DFT results

PET-MAD gives a (0001)-oriented Ca<sub>2</sub>Th<sub>4</sub>P<sub>5</sub> surface (P-3m1) a machine learning force field (MLFF) energy of nondissociative H<sub>2</sub>O adsorption at MLFF-relaxed geometries of -0.78 eV.